Simulation summary

- Ga2MgAg2Y2 (C2/m): DFT-LDA (remark: doubtful: it includes the strain energy of another functional's geometry) ΔH_mix relative to Y2Ag2Ga3 (C2/m) and Y2Ag2Mg3 (C2/m) -21.13 meV/atom